Relaxed structures from a DFT study of In at the Σ13 (510)[001] symmetric tilt grain boundary in fcc Cu

They can include metastable forms and reference structures, such as a clean host or a free molecule. Learned potentials proposed many of the starting structures, and made any amorphous part.

A periodic cell (Cu203In), relaxed in r2SCAN with the first 36 atoms held:
204
Lattice="10.727 0 0 0 9.1162 0 0 0 24.288" pbc="T T T"
Cu 2.682 0.606 0
Cu 6.257 0.606 0
Cu 9.833 0.606 0
Cu 0.894 4.289 0
Cu 4.47 4.289 0
Cu 8.045 4.289 0
Cu 2.682 6.128 0
Cu 6.257 6.128 0
Cu 9.833 6.128 0
Cu 0.894 7.963 0
Cu 4.47 7.963 0
Cu 8.045 7.963 0
Cu 2.682 2.718 1.156
Cu 6.257 2.718 1.156
Cu 9.833 2.718 1.156
Cu 0.894 0.916 1.518
Cu 4.47 0.916 1.518
Cu 8.045 0.916 1.518
Cu 2.682 8.123 1.769
Cu 6.257 8.123 1.769
Cu 9.833 8.123 1.769
Cu 0.894 6.397 1.901
Cu 4.47 6.397 1.901
Cu 8.045 6.397 1.901
Cu 0.894 6.397 22.387
Cu 4.47 6.397 22.387
Cu 8.045 6.397 22.387
Cu 2.682 8.123 22.519
Cu 6.257 8.123 22.519
Cu 9.833 8.123 22.519
Cu 0.894 0.916 22.77
Cu 4.47 0.916 22.77
Cu 8.045 0.916 22.77
Cu 2.682 2.718 23.132
Cu 6.257 2.718 23.132
Cu 9.833 2.718 23.132
Cu 2.682 4.811 2.239
Cu 6.258 4.81 2.235
Cu 9.834 4.811 2.239
Cu 0.895 3.081 2.741
Cu 4.47 3.08 2.737
Cu 8.047 3.08 2.737
Cu 2.683 1.216 3.147
Cu 6.258 1.211 3.146
Cu 9.833 1.216 3.147
Cu 0.895 8.515 3.479
Cu 4.473 8.512 3.477
Cu 8.045 8.512 3.477
Cu 2.685 6.784 3.801
Cu 6.259 6.782 3.797
Cu 9.832 6.784 3.801
Cu 0.896 5.114 4.105
Cu 4.473 5.112 4.101
Cu 8.046 5.111 4.101
Cu 2.687 3.38 4.441
Cu 6.26 3.377 4.433
Cu 9.833 3.38 4.441
Cu 0.897 1.59 4.815
Cu 4.477 1.584 4.813
Cu 8.044 1.585 4.813
Cu 2.691 8.915 5.191
Cu 6.261 8.908 5.197
Cu 9.83 8.915 5.191
Cu 0.898 7.159 5.567
Cu 4.482 7.153 5.573
Cu 8.041 7.153 5.573
Cu 2.695 5.416 5.911
Cu 6.261 5.412 5.905
Cu 9.828 5.416 5.91
Cu 0.898 3.69 6.211
Cu 4.484 3.685 6.209
Cu 8.04 3.685 6.208
Cu 2.699 1.947 6.535
Cu 6.262 1.946 6.539
Cu 9.825 1.948 6.535
Cu 0.899 0.193 6.896
Cu 4.486 0.186 6.911
Cu 8.04 0.186 6.911
Cu 2.698 7.537 7.277
Cu 6.263 7.509 7.308
Cu 9.829 7.536 7.277
Cu 0.9 5.752 7.642
Cu 4.492 5.732 7.68
Cu 8.035 5.732 7.679
Cu 2.716 3.988 8.01
Cu 6.263 3.997 8.024
Cu 9.811 3.988 8.009
Cu 0.901 2.278 8.286
Cu 4.505 2.304 8.327
Cu 8.025 2.305 8.327
Cu 2.71 0.582 8.63
Cu 6.265 0.562 8.639
Cu 9.82 0.581 8.63
Cu 0.902 7.941 8.957
Cu 4.488 7.887 8.988
Cu 8.044 7.885 8.988
Cu 2.696 6.118 9.333
Cu 9.833 6.116 9.334
Cu 6.265 6.018 9.436
Cu 4.468 4.309 9.88
Cu 8.064 4.311 9.88
In 0.903 4.275 10.079
Cu 2.805 2.591 10.217
Cu 9.727 2.592 10.219
Cu 6.267 2.723 10.25
Cu 4.542 0.939 10.379
Cu 7.992 0.937 10.379
Cu 0.903 1.008 10.382
Cu 2.697 8.256 10.633
Cu 9.837 8.255 10.633
Cu 6.268 8.155 10.652
Cu 4.413 6.385 11.005
Cu 8.12 6.384 11.006
Cu 0.901 6.561 11.005
Cu 6.267 4.84 12.014
Cu 2.731 1.148 12.189
Cu 6.269 1.143 12.174
Cu 9.805 1.147 12.189
Cu 4.501 2.989 12.164
Cu 8.037 2.99 12.165
Cu 4.489 8.491 12.174
Cu 8.047 8.489 12.174
Cu 0.905 8.579 12.192
Cu 0.904 2.881 12.298
Cu 2.709 4.804 12.422
Cu 9.829 4.808 12.417
Cu 0.907 6.42 13.325
Cu 4.532 6.384 13.321
Cu 8.006 6.384 13.321
Cu 2.702 8.185 13.688
Cu 6.269 8.195 13.702
Cu 9.836 8.182 13.687
Cu 0.904 0.977 13.986
Cu 4.494 0.972 13.951
Cu 8.043 0.972 13.951
Cu 2.711 2.695 14.108
Cu 6.269 2.703 14.078
Cu 9.826 2.696 14.107
Cu 0.905 4.305 14.428
Cu 4.494 4.297 14.423
Cu 8.045 4.297 14.422
Cu 2.708 6.024 14.903
Cu 9.829 6.024 14.902
Cu 6.268 6.035 14.951
Cu 0.904 7.892 15.326
Cu 4.482 7.888 15.329
Cu 8.053 7.887 15.329
Cu 2.699 0.585 15.664
Cu 6.266 0.59 15.671
Cu 9.834 0.584 15.664
Cu 0.902 2.325 15.995
Cu 4.482 2.319 15.986
Cu 8.049 2.319 15.985
Cu 2.694 3.994 16.289
Cu 6.266 3.988 16.285
Cu 9.839 3.994 16.288
Cu 0.902 5.728 16.609
Cu 4.476 5.725 16.627
Cu 8.057 5.724 16.627
Cu 2.69 7.515 16.988
Cu 6.266 7.522 17.003
Cu 9.841 7.515 16.988
Cu 0.901 0.193 17.377
Cu 4.476 0.192 17.385
Cu 8.052 0.192 17.384
Cu 2.689 1.949 17.759
Cu 6.263 1.948 17.766
Cu 9.838 1.949 17.759
Cu 0.899 3.692 18.09
Cu 4.476 3.687 18.093
Cu 8.05 3.687 18.093
Cu 2.685 5.417 18.384
Cu 6.263 5.416 18.386
Cu 9.842 5.417 18.384
Cu 0.899 7.155 18.71
Cu 4.473 7.155 18.715
Cu 8.053 7.155 18.715
Cu 2.684 8.909 19.089
Cu 6.262 8.909 19.095
Cu 9.839 8.908 19.089
Cu 0.897 1.584 19.477
Cu 4.471 1.584 19.481
Cu 8.049 1.583 19.481
Cu 2.684 3.379 19.854
Cu 6.26 3.38 19.857
Cu 9.837 3.379 19.855
Cu 0.896 5.115 20.19
Cu 4.471 5.115 20.19
Cu 8.049 5.115 20.19
Cu 2.683 6.783 20.489
Cu 6.26 6.782 20.49
Cu 9.837 6.783 20.489
Cu 0.896 8.512 20.81
Cu 4.471 8.512 20.81
Cu 8.048 8.512 20.811
Cu 2.682 1.211 21.142
Cu 6.258 1.212 21.143
Cu 9.836 1.211 21.142
Cu 0.895 3.08 21.551
Cu 4.469 3.081 21.551
Cu 8.046 3.081 21.551
Cu 2.681 4.811 22.055
Cu 6.257 4.81 22.054
Cu 9.832 4.811 22.055

A periodic cell (Cu203In), relaxed in r2SCAN with the first 36 atoms held:
204
Lattice="10.727 0 0 0 9.1162 0 0 0 24.288" pbc="T T T"
Cu 2.682 0.606 0
Cu 6.257 0.606 0
Cu 9.833 0.606 0
Cu 0.894 4.289 0
Cu 4.47 4.289 0
Cu 8.045 4.289 0
Cu 2.682 6.128 0
Cu 6.257 6.128 0
Cu 9.833 6.128 0
Cu 0.894 7.963 0
Cu 4.47 7.963 0
Cu 8.045 7.963 0
Cu 2.682 2.718 1.156
Cu 6.257 2.718 1.156
Cu 9.833 2.718 1.156
Cu 0.894 0.916 1.518
Cu 4.47 0.916 1.518
Cu 8.045 0.916 1.518
Cu 2.682 8.123 1.769
Cu 6.257 8.123 1.769
Cu 9.833 8.123 1.769
Cu 0.894 6.397 1.901
Cu 4.47 6.397 1.901
Cu 8.045 6.397 1.901
Cu 0.894 6.397 22.387
Cu 4.47 6.397 22.387
Cu 8.045 6.397 22.387
Cu 2.682 8.123 22.519
Cu 6.257 8.123 22.519
Cu 9.833 8.123 22.519
Cu 0.894 0.916 22.77
Cu 4.47 0.916 22.77
Cu 8.045 0.916 22.77
Cu 2.682 2.718 23.132
Cu 6.257 2.718 23.132
Cu 9.833 2.718 23.132
Cu 2.682 4.81 2.239
Cu 6.257 4.81 2.237
Cu 9.835 4.81 2.236
Cu 0.897 3.077 2.743
Cu 4.469 3.078 2.743
Cu 8.046 3.08 2.737
Cu 6.256 1.213 3.147
Cu 9.836 1.213 3.147
Cu 2.683 1.213 3.152
Cu 0.898 8.516 3.481
Cu 4.469 8.516 3.481
Cu 8.047 8.516 3.478
Cu 2.683 6.787 3.798
Cu 6.257 6.787 3.797
Cu 9.836 6.788 3.797
Cu 0.895 5.115 4.1
Cu 4.473 5.116 4.1
Cu 8.048 5.116 4.095
Cu 2.684 3.379 4.446
Cu 6.261 3.378 4.435
Cu 9.835 3.378 4.434
Cu 0.897 1.583 4.824
Cu 4.472 1.584 4.824
Cu 8.048 1.583 4.811
Cu 2.685 8.912 5.209
Cu 6.258 8.915 5.199
Cu 9.839 8.915 5.198
Cu 0.898 7.16 5.576
Cu 4.474 7.16 5.576
Cu 8.05 7.163 5.567
Cu 2.686 5.425 5.896
Cu 6.268 5.423 5.896
Cu 9.831 5.423 5.896
Cu 0.886 3.691 6.205
Cu 4.486 3.691 6.205
Cu 8.05 3.685 6.195
Cu 2.686 1.948 6.548
Cu 6.27 1.946 6.539
Cu 9.83 1.946 6.538
Cu 0.899 0.19 6.929
Cu 4.475 0.19 6.929
Cu 8.051 0.194 6.913
Cu 2.688 7.512 7.307
Cu 6.266 7.533 7.291
Cu 9.837 7.533 7.292
Cu 0.881 5.739 7.663
Cu 4.495 5.74 7.662
Cu 8.052 5.749 7.656
Cu 2.688 4.02 7.958
Cu 6.309 4.001 7.997
Cu 9.794 4.001 7.998
Cu 0.868 2.319 8.312
Cu 4.51 2.319 8.312
Cu 8.053 2.305 8.335
Cu 2.69 0.568 8.649
Cu 6.269 0.579 8.648
Cu 9.837 0.579 8.649
Cu 0.904 7.877 8.993
Cu 4.478 7.878 8.993
Cu 8.054 7.911 8.979
Cu 2.691 6.011 9.382
Cu 6.301 6.087 9.367
Cu 9.805 6.083 9.369
Cu 0.729 4.37 9.811
Cu 4.653 4.371 9.812
Cu 8.052 4.312 9.9
Cu 6.295 2.678 10.244
Cu 9.813 2.681 10.246
Cu 0.873 0.938 10.382
Cu 4.51 0.938 10.382
Cu 8.056 0.96 10.385
In 2.691 2.877 10.362
Cu 2.693 8.176 10.645
Cu 6.271 8.197 10.642
Cu 9.841 8.193 10.643
Cu 0.914 6.376 11.009
Cu 4.471 6.378 11.009
Cu 8.053 6.412 10.996
Cu 6.322 4.839 12.101
Cu 9.79 4.839 12.089
Cu 2.693 1.089 12.227
Cu 6.278 1.133 12.176
Cu 9.834 1.134 12.175
Cu 0.806 3.011 12.244
Cu 4.58 3.01 12.243
Cu 8.056 2.964 12.168
Cu 0.896 8.481 12.176
Cu 4.49 8.482 12.177
Cu 8.057 8.498 12.171
Cu 2.692 4.853 12.481
Cu 0.847 6.375 13.33
Cu 4.539 6.377 13.331
Cu 8.06 6.385 13.316
Cu 2.693 8.147 13.682
Cu 6.281 8.185 13.698
Cu 9.834 8.185 13.698
Cu 0.89 0.968 13.948
Cu 4.495 0.968 13.949
Cu 8.057 0.965 13.952
Cu 2.693 2.702 14.087
Cu 6.288 2.692 14.098
Cu 9.825 2.692 14.098
Cu 8.057 4.298 14.418
Cu 0.888 4.294 14.451
Cu 4.499 4.295 14.451
Cu 2.692 6.013 14.9
Cu 6.291 6.028 14.939
Cu 9.823 6.029 14.941
Cu 0.9 7.883 15.321
Cu 4.484 7.884 15.322
Cu 8.056 7.883 15.336
Cu 2.69 0.579 15.641
Cu 6.27 0.581 15.668
Cu 9.839 0.581 15.667
Cu 0.9 2.31 15.982
Cu 4.479 2.31 15.983
Cu 8.054 2.315 15.987
Cu 2.69 3.986 16.289
Cu 6.27 3.984 16.292
Cu 9.838 3.985 16.292
Cu 0.903 5.725 16.62
Cu 4.478 5.724 16.619
Cu 8.054 5.719 16.639
Cu 2.691 7.513 16.982
Cu 6.264 7.517 17.001
Cu 9.843 7.517 17.001
Cu 0.904 0.187 17.376
Cu 4.473 0.188 17.376
Cu 8.052 0.19 17.386
Cu 2.688 1.94 17.752
Cu 6.262 1.943 17.763
Cu 9.84 1.943 17.762
Cu 0.9 3.683 18.089
Cu 4.474 3.683 18.089
Cu 8.05 3.681 18.099
Cu 2.688 5.414 18.382
Cu 6.26 5.413 18.388
Cu 9.842 5.413 18.388
Cu 0.903 7.152 18.714
Cu 4.472 7.153 18.713
Cu 8.051 7.153 18.718
Cu 2.687 8.905 19.089
Cu 6.259 8.907 19.093
Cu 9.84 8.906 19.093
Cu 0.899 1.58 19.477
Cu 4.47 1.58 19.477
Cu 8.048 1.58 19.481
Cu 2.685 3.375 19.851
Cu 6.258 3.376 19.856
Cu 9.838 3.376 19.855
Cu 0.898 5.112 20.189
Cu 4.47 5.112 20.189
Cu 8.047 5.113 20.191
Cu 2.685 6.781 20.49
Cu 6.259 6.781 20.49
Cu 9.837 6.781 20.491
Cu 0.898 8.511 20.811
Cu 4.471 8.511 20.81
Cu 8.047 8.511 20.811
Cu 2.683 1.21 21.142
Cu 6.257 1.21 21.142
Cu 9.835 1.21 21.142
Cu 4.469 3.079 21.55
Cu 0.896 3.079 21.55
Cu 8.046 3.079 21.55
Cu 2.681 4.809 22.054
Cu 6.256 4.809 22.054
Cu 9.833 4.81 22.054

A periodic cell (Cu203In), relaxed in r2SCAN with the first 36 atoms held:
204
Lattice="10.727 0 0 0 9.1162 0 0 0 24.288" pbc="T T T"
Cu 2.682 0.606 0
Cu 6.257 0.606 0
Cu 9.833 0.606 0
Cu 0.894 4.289 0
Cu 4.47 4.289 0
Cu 8.045 4.289 0
Cu 2.682 6.128 0
Cu 6.257 6.128 0
Cu 9.833 6.128 0
Cu 0.894 7.963 0
Cu 4.47 7.963 0
Cu 8.045 7.963 0
Cu 2.682 2.718 1.156
Cu 6.257 2.718 1.156
Cu 9.833 2.718 1.156
Cu 0.894 0.916 1.518
Cu 4.47 0.916 1.518
Cu 8.045 0.916 1.518
Cu 2.682 8.123 1.769
Cu 6.257 8.123 1.769
Cu 9.833 8.123 1.769
Cu 0.894 6.397 1.901
Cu 4.47 6.397 1.901
Cu 8.045 6.397 1.901
Cu 0.894 6.397 22.387
Cu 4.47 6.397 22.387
Cu 8.045 6.397 22.387
Cu 2.682 8.123 22.519
Cu 6.257 8.123 22.519
Cu 9.833 8.123 22.519
Cu 0.894 0.916 22.77
Cu 4.47 0.916 22.77
Cu 8.045 0.916 22.77
Cu 2.682 2.718 23.132
Cu 6.257 2.718 23.132
Cu 9.833 2.718 23.132
Cu 2.681 4.812 2.233
Cu 6.258 4.812 2.234
Cu 9.835 4.812 2.233
Cu 0.895 3.08 2.738
Cu 4.47 3.082 2.734
Cu 8.047 3.082 2.733
Cu 2.681 1.211 3.148
Cu 6.258 1.211 3.142
Cu 9.836 1.211 3.148
Cu 0.895 8.511 3.482
Cu 4.468 8.511 3.479
Cu 8.05 8.511 3.478
Cu 2.679 6.784 3.8
Cu 6.259 6.785 3.8
Cu 9.838 6.783 3.8
Cu 0.896 5.116 4.098
Cu 4.47 5.116 4.096
Cu 8.05 5.116 4.096
Cu 2.685 3.384 4.43
Cu 6.26 3.379 4.426
Cu 9.835 3.384 4.43
Cu 0.896 1.583 4.816
Cu 4.474 1.584 4.804
Cu 8.047 1.585 4.803
Cu 2.683 8.906 5.203
Cu 6.261 8.912 5.188
Cu 9.839 8.906 5.203
Cu 0.898 7.15 5.588
Cu 4.466 7.154 5.574
Cu 8.058 7.153 5.575
Cu 2.685 5.419 5.909
Cu 6.262 5.412 5.894
Cu 9.838 5.419 5.91
Cu 0.898 3.697 6.193
Cu 4.478 3.687 6.194
Cu 8.046 3.688 6.195
Cu 2.694 1.952 6.516
Cu 6.262 1.952 6.524
Cu 9.829 1.953 6.516
Cu 0.899 0.183 6.918
Cu 4.479 0.198 6.901
Cu 8.046 0.197 6.9
Cu 2.69 7.522 7.318
Cu 6.264 7.514 7.261
Cu 9.838 7.521 7.319
Cu 0.9 5.722 7.69
Cu 4.484 5.719 7.663
Cu 8.046 5.72 7.666
Cu 2.703 3.981 8
Cu 6.264 3.995 8.009
Cu 9.824 3.982 8.001
Cu 0.901 2.313 8.258
Cu 4.491 2.325 8.312
Cu 8.038 2.324 8.312
Cu 2.701 0.617 8.615
Cu 6.265 0.59 8.626
Cu 9.828 0.616 8.614
Cu 4.527 7.883 8.938
Cu 8.005 7.885 8.937
Cu 0.903 7.885 8.996
Cu 2.711 6.003 9.374
Cu 6.264 6.041 9.371
Cu 9.824 6.003 9.381
Cu 0.901 4.218 9.81
Cu 4.508 4.31 9.886
Cu 8.023 4.31 9.886
Cu 2.736 2.728 10.224
Cu 6.266 2.699 10.221
Cu 9.796 2.726 10.223
Cu 0.903 1.081 10.319
Cu 4.497 0.982 10.354
Cu 8.036 0.983 10.354
Cu 2.776 8.204 10.509
Cu 9.759 8.207 10.509
Cu 6.267 8.2 10.634
Cu 0.913 6.219 10.964
Cu 4.49 6.4 10.983
Cu 8.039 6.403 10.982
Cu 6.268 1.141 12.148
Cu 2.739 1.209 12.148
Cu 9.799 1.209 12.147
Cu 0.905 3.038 12.146
Cu 4.531 2.986 12.146
Cu 8.006 2.984 12.145
Cu 6.268 4.845 12.125
Cu 9.767 4.791 12.122
Cu 4.462 8.513 12.149
Cu 8.074 8.514 12.149
Cu 2.768 4.795 12.15
In 0.905 8.437 12.151
Cu 0.9 6.215 13.327
Cu 4.502 6.399 13.307
Cu 8.041 6.398 13.306
Cu 6.269 8.199 13.663
Cu 2.781 8.197 13.787
Cu 9.758 8.201 13.786
Cu 4.499 0.982 13.941
Cu 8.039 0.982 13.941
Cu 0.906 1.083 13.978
Cu 2.739 2.732 14.066
Cu 6.269 2.7 14.069
Cu 9.799 2.729 14.066
Cu 4.515 4.31 14.406
Cu 8.027 4.31 14.405
Cu 0.905 4.217 14.485
Cu 2.712 5.997 14.911
Cu 6.27 6.04 14.924
Cu 9.823 6.002 14.916
Cu 0.904 7.882 15.294
Cu 4.531 7.881 15.356
Cu 8.006 7.882 15.356
Cu 2.703 0.615 15.676
Cu 6.266 0.59 15.666
Cu 9.829 0.615 15.677
Cu 0.902 2.314 16.037
Cu 4.492 2.326 15.98
Cu 8.039 2.325 15.98
Cu 2.706 3.98 16.293
Cu 6.267 3.993 16.283
Cu 9.826 3.98 16.292
Cu 0.902 5.721 16.601
Cu 4.484 5.718 16.628
Cu 8.047 5.718 16.629
Cu 2.691 7.519 16.969
Cu 6.267 7.513 17.03
Cu 9.84 7.52 16.971
Cu 0.901 0.182 17.372
Cu 4.481 0.198 17.39
Cu 8.047 0.198 17.391
Cu 2.696 1.949 17.776
Cu 9.831 1.95 17.776
Cu 6.263 1.95 17.768
Cu 0.9 3.696 18.101
Cu 4.479 3.685 18.099
Cu 8.047 3.686 18.099
Cu 2.687 5.419 18.379
Cu 6.263 5.411 18.395
Cu 9.84 5.418 18.379
Cu 0.899 7.15 18.701
Cu 4.466 7.154 18.714
Cu 8.059 7.154 18.715
Cu 2.683 8.904 19.086
Cu 6.261 8.911 19.102
Cu 9.841 8.904 19.087
Cu 0.897 1.581 19.476
Cu 4.473 1.583 19.489
Cu 8.047 1.583 19.489
Cu 2.685 3.382 19.86
Cu 6.26 3.378 19.864
Cu 9.835 3.383 19.86
Cu 0.896 5.117 20.192
Cu 4.47 5.117 20.193
Cu 8.049 5.116 20.193
Cu 2.682 6.782 20.489
Cu 6.26 6.784 20.489
Cu 9.839 6.782 20.489
Cu 0.896 8.51 20.807
Cu 4.468 8.51 20.811
Cu 8.05 8.511 20.811
Cu 2.681 1.21 21.142
Cu 6.259 1.21 21.148
Cu 9.837 1.21 21.142
Cu 0.895 3.079 21.55
Cu 4.469 3.082 21.555
Cu 8.047 3.082 21.555
Cu 2.68 4.811 22.057
Cu 6.256 4.811 22.056
Cu 9.834 4.811 22.058

A slab (Cu203In), relaxed in r2SCAN with the first 36 atoms held:
204
Lattice="10.727 0 0 0 9.1162 0 0 0 36.42" pbc="T T F"
Cu 0.897 6.409 17.013
Cu 4.473 6.409 17.013
Cu 8.048 6.409 17.013
Cu 2.685 8.138 17.146
Cu 6.261 8.138 17.146
Cu 9.836 8.138 17.146
Cu 0.897 0.931 17.391
Cu 4.473 0.931 17.391
Cu 8.048 0.931 17.391
Cu 2.685 2.721 17.74
Cu 6.261 2.721 17.74
Cu 9.836 2.721 17.74
Cu 2.685 0.624 18.911
Cu 6.261 0.624 18.911
Cu 9.836 0.624 18.911
Cu 0.897 4.307 18.859
Cu 4.473 4.307 18.859
Cu 8.048 4.307 18.859
Cu 2.685 6.146 18.915
Cu 6.261 6.146 18.915
Cu 9.836 6.146 18.915
Cu 0.897 7.982 18.912
Cu 4.473 7.982 18.912
Cu 8.048 7.982 18.912
Cu 2.685 2.747 20.052
Cu 6.261 2.747 20.052
Cu 9.836 2.747 20.052
Cu 0.897 0.942 20.418
Cu 4.473 0.942 20.418
Cu 8.048 0.942 20.418
Cu 2.685 8.139 20.676
Cu 6.261 8.139 20.676
Cu 9.836 8.139 20.676
Cu 0.897 6.412 20.809
Cu 4.473 6.412 20.809
Cu 8.048 6.412 20.809
Cu 0.903 8.668 6.487
Cu 4.479 8.668 6.486
Cu 8.054 8.668 6.487
Cu 2.691 1.254 6.797
Cu 6.267 1.254 6.796
Cu 9.842 1.254 6.798
Cu 0.903 2.987 7.112
Cu 4.479 2.987 7.112
Cu 8.055 2.987 7.112
Cu 2.691 4.728 7.43
Cu 6.267 4.728 7.429
Cu 9.843 4.728 7.43
Cu 0.903 6.477 7.716
Cu 4.479 6.477 7.715
Cu 8.054 6.477 7.715
Cu 2.691 8.205 8.065
Cu 6.266 8.204 8.065
Cu 9.842 8.204 8.065
Cu 0.904 0.899 8.487
Cu 4.479 0.899 8.486
Cu 8.055 0.899 8.486
Cu 2.691 2.662 8.823
Cu 6.267 2.661 8.823
Cu 9.843 2.662 8.824
Cu 0.904 4.414 9.139
Cu 4.479 4.414 9.139
Cu 8.055 4.414 9.139
Cu 2.692 6.15 9.475
Cu 6.267 6.15 9.474
Cu 9.843 6.15 9.475
Cu 0.904 7.896 9.842
Cu 4.48 7.896 9.841
Cu 8.055 7.896 9.841
Cu 2.692 0.539 10.216
Cu 6.267 0.538 10.215
Cu 9.843 0.539 10.216
Cu 0.904 2.304 10.577
Cu 4.479 2.304 10.576
Cu 8.055 2.304 10.576
Cu 2.692 4.048 10.915
Cu 6.268 4.048 10.915
Cu 9.843 4.048 10.915
Cu 0.904 5.785 11.242
Cu 4.48 5.785 11.242
Cu 8.054 5.785 11.242
Cu 2.692 7.535 11.584
Cu 6.266 7.535 11.583
Cu 9.841 7.535 11.583
Cu 0.902 0.185 11.957
Cu 4.478 0.185 11.957
Cu 8.053 0.185 11.957
Cu 2.69 1.948 12.334
Cu 6.265 1.948 12.333
Cu 9.84 1.948 12.334
Cu 0.901 3.702 12.686
Cu 4.477 3.702 12.685
Cu 8.052 3.702 12.685
Cu 2.689 5.444 13.008
Cu 6.264 5.444 13.009
Cu 9.84 5.444 13.007
Cu 0.901 7.179 13.333
Cu 4.477 7.179 13.334
Cu 8.052 7.179 13.334
Cu 2.688 8.923 13.687
Cu 6.263 8.923 13.688
Cu 9.839 8.923 13.687
Cu 0.9 1.591 14.065
Cu 4.476 1.592 14.066
Cu 8.05 1.592 14.066
Cu 2.688 3.385 14.447
Cu 6.263 3.384 14.447
Cu 9.838 3.385 14.447
Cu 0.899 5.128 14.8
Cu 4.475 5.127 14.8
Cu 8.051 5.127 14.8
Cu 2.686 6.803 15.112
Cu 6.262 6.803 15.113
Cu 9.838 6.803 15.111
Cu 0.899 8.531 15.426
Cu 4.474 8.531 15.427
Cu 8.05 8.531 15.427
Cu 2.686 1.221 15.745
Cu 6.261 1.22 15.746
Cu 9.837 1.221 15.744
Cu 0.898 3.086 16.15
Cu 4.473 3.086 16.152
Cu 8.05 3.086 16.151
Cu 2.684 4.819 16.666
Cu 6.26 4.819 16.665
Cu 9.836 4.819 16.666
Cu 2.685 4.827 21.162
Cu 6.26 4.827 21.165
Cu 9.835 4.826 21.162
Cu 0.898 3.098 21.651
Cu 4.473 3.095 21.656
Cu 8.049 3.094 21.656
Cu 2.685 1.236 22.057
Cu 6.261 1.238 22.054
Cu 9.836 1.236 22.057
Cu 0.897 8.541 22.387
Cu 4.472 8.541 22.384
Cu 8.05 8.541 22.384
Cu 2.683 6.808 22.712
Cu 6.261 6.808 22.716
Cu 9.838 6.808 22.712
Cu 0.897 5.131 23.02
Cu 4.469 5.132 23.021
Cu 8.052 5.132 23.021
Cu 2.684 3.394 23.364
Cu 6.261 3.394 23.362
Cu 9.838 3.394 23.364
Cu 0.898 1.61 23.734
Cu 4.473 1.603 23.738
Cu 8.05 1.603 23.739
Cu 2.686 8.935 24.119
Cu 6.262 8.937 24.11
Cu 9.839 8.935 24.118
Cu 0.899 7.184 24.487
Cu 4.472 7.186 24.482
Cu 8.053 7.186 24.482
Cu 2.683 5.445 24.825
Cu 6.263 5.441 24.816
Cu 9.843 5.446 24.825
Cu 0.899 3.713 25.142
Cu 4.473 3.709 25.134
Cu 8.053 3.709 25.135
Cu 2.688 1.966 25.475
Cu 6.264 1.968 25.47
Cu 9.839 1.965 25.476
Cu 0.9 0.209 25.833
Cu 4.476 0.204 25.841
Cu 8.051 0.204 25.841
Cu 2.687 7.543 26.232
Cu 6.265 7.544 26.216
Cu 9.842 7.544 26.232
Cu 0.901 5.796 26.605
Cu 4.481 5.791 26.579
Cu 8.048 5.791 26.579
Cu 2.689 4.054 26.927
Cu 6.264 4.059 26.923
Cu 9.838 4.054 26.927
Cu 0.901 2.316 27.244
Cu 4.479 2.328 27.245
Cu 8.05 2.328 27.246
Cu 2.693 0.569 27.58
Cu 6.264 0.572 27.571
Cu 9.835 0.568 27.581
Cu 0.901 7.926 27.94
Cu 4.482 7.917 27.933
Cu 8.047 7.917 27.933
Cu 2.689 6.104 28.362
Cu 6.263 6.099 28.367
Cu 9.837 6.104 28.36
Cu 0.9 4.342 28.694
Cu 4.472 4.379 28.696
Cu 8.053 4.378 28.697
Cu 2.695 2.626 28.969
Cu 9.833 2.626 28.97
Cu 6.263 2.652 28.963
Cu 0.901 0.902 29.286
Cu 4.5 0.917 29.283
Cu 8.027 0.918 29.283
Cu 2.727 8.319 29.625
Cu 6.264 8.279 29.615
Cu 9.801 8.321 29.626
Cu 4.472 6.576 29.942
Cu 8.055 6.575 29.942
In 0.897 6.483 30.358
